Compound, Space group, Case, Theory, Remark, Result
SiCl* on Cu(111), -, slab cell with a surface area of 0.9 nm², RPBE//rev-vdW-DF2, at best metastable in rev-vdW-DF2, "average formation energy ΔE_form per adsorbed species at 7.8 adsorbates/nm², with gaseous SiH4, HCl and H2 as references -0.59 eV; average formation energy ΔE_form per adsorbed species at 8.9 adsorbates/nm², with gaseous SiH4, HCl and H2 as references -0.47 eV"
"breakup of surface-bound CH3CC into surface-bound CH2CC and H fragments on (021)-oriented, Si-terminated C49 TiSi2 (crystal axes chosen so that a < c < b)", -, -, harmonic transition-state theory on rev-vdW-DF2, this method missed its lab check on barriers, "log10(k_f/s⁻¹) at 200 °C 2.3; log10(k_f/s⁻¹) at 300 °C 4.1; log10(k_f/s⁻¹) at 400 °C 5.3; log10 k_b (s⁻¹ per site, unit coverages) at 300 °C 5.1"
gaseous Rh(acac)(chd), -, "name: (acetylacetonato)(1,3-cyclohexadiene)rhodium", ωB97M-V//ωB97X-D3(BJ), not checked against measurements, vertical IP 7.26 eV; adiabatic ionization potential 6.96 eV; EA_ad 0.17 eV; VDE of the anion 0.84 eV
α-GaN, -, "interstitial Na diffusion, path: the lowest for long-range travel along one line, charge +1", r²SCAN, a rival form or path lies close; not checked against measurements, "activation energy for migration under hydrostatic strain, volume change -1.5% 2.546 eV; activation energy for migration under hydrostatic strain, volume change +1.5% 2.370 eV; E_m at -2% biaxial (001) in-plane strain 2.884 eV; E_m at +2% biaxial (001) in-plane strain 2.063 eV; activation energy for migration with uniaxial stress along [100] giving -1% strain 2.526 eV; activation energy for migration with uniaxial stress along [100] giving +1% strain 2.387 eV"
α-Ge, -, "substitutional C dopant (C_Ge), 1 × 10²⁰ neutral defects per cubic centimeter", PBEsol (partly with r2SCAN force constants) + T-matrix and Boltzmann transport, the same calculation in r2SCAN missed its lab check; the host's gap nearly or wholly closes in this functional; sensitive to a small gap between the defect's levels, average inverse relaxation time for phonon-defect scattering at 0.5 THz (force-constant change ΔK only) 0.0018 ns⁻¹; average inverse relaxation time for phonon-defect scattering at 1 THz (force-constant change ΔK only) 0.070 ns⁻¹; average inverse relaxation time for phonon-defect scattering at 1.5 THz (force-constant change ΔK only) 1.3 ns⁻¹; average inverse relaxation time for phonon-defect scattering at 2 THz (force-constant change ΔK only) 16 ns⁻¹; average inverse relaxation time for phonon-defect scattering at 3 THz (force-constant change ΔK only) 54 ns⁻¹; average inverse relaxation time for phonon-defect scattering at 4 THz (force-constant change ΔK only) 4.3 ns⁻¹
ring opening of adsorbed cyclo[C(C)CHCHCHCH] to CHCHCHCHCC* on Mo(110), -, -, harmonic transition-state theory on optB88-vdW//rev-vdW-DF2, the same calculation in rev-vdW-DF2 missed its lab check on barriers, log10(k_f/s⁻¹) at 200 °C 9.0; log10(k_f/s⁻¹) at 300 °C 9.7; log10(k_f/s⁻¹) at 400 °C 10.2; base-10 logarithm of the reverse reaction rate constant in s⁻¹ at 300 °C 4.7
Ni3Al, "Pm-3m, cubic", "interstitial O (O_i), energetically preferred site, O with 4 Ni and 2 Al neighbors, H2O as the O source, H2 released", PBEsol on rescaled r2SCAN geometries, "not checked against measurements; run without spin, though r2SCAN would give the crystal moments", dissolution energy neglecting zero-point vibrations 2.24 eV; solution energy with zero-point vibrational energy (ZPVE) evaluated at the r2SCAN level 2.02 eV
amorphous In-Ga-Zn oxide (In:Ga:Zn = 5:1:3), -, "O atom (bonded to 2 In and 1 Ga; 2.90 Å from the defect) at an O vacancy holding one H (charge +1; as H on metal; the missing O was bonded to 3 In and 1 Zn; nearest metals In at 1.9 Å, In at 2.5 Å, In at 2.5 Å, Zn at 2.6 Å and In at 3.3 Å)", r²SCAN, "not checked against measurements; a learned potential made the glass; includes a lasting rearrangement of the glass; without the cell's charged background, about 0.2 eV higher per unit of positive charge; with the core hole its sign may differ", O 1s BE shift (initial state only) vs. mean O BE of the defect-free film -0.03 eV; initial-state O 1s core-level binding energy shift relative to the same atom in the defect-free structure 0.08 eV
adsorbate-free AlN(10-10), -, "etch step *AlCl2 + Cl2(g) → *AlCl2-Cl + Cl (on 1 Al and 1 N) (Cl2 splitting its Cl-Cl bond; once the site has reacted with 2 Cl2), 0.93 nm² slab cell", RPBE//r2SCAN+rVV10, not checked against measurements; a barrierless path may exist; a higher saddle may lie on the way; a lower path may exist; the saddle covers only a later part of the step, transition-state energy relative to the initial state of the path 0.12 eV; E_TS relative to the separated reactants -2.13 eV
amorphous Ga-Zn-O with Ga:Zn = 1:2, -, "O atom (bonded to 2 Ga and 1 Zn at 1.83 to 1.99 Å), defect-free, melt-quenched sample 2", LAK on r2SCAN geometries, such values missed their lab check; a learned potential made the glass, ¹⁷O C_Q 4.03 MHz
the reaction MoOI4* → MoI4* + O* on Si-terminated hexagonal MoSi2(10-11), -, -, harmonic transition-state theory on RPBE//rev-vdW-DF2, the surface itself rearranges; the saddle has no imaginary mode on a rigid slab; further bonds break past the saddle, "log10 k_b (s⁻¹ per site, unit coverages) at 300 °C 4.9"
polar dissociation of an isolated AsH(SiH3) molecule by electron impact to isomerized As(SiH3)⁺ and H⁻, -, -, B2GP-PLYP-D3(BJ)//ωB97X-D3(BJ), not checked against measurements, thermochemical threshold E_th(0 K) 10.60 eV